crystal; method; energy of the quartet relative to the doublet [kJ/mol]
gaseous Ru((CH3)3CNH)F4; ωB97M-V//ωB97X-D3(BJ); 35.3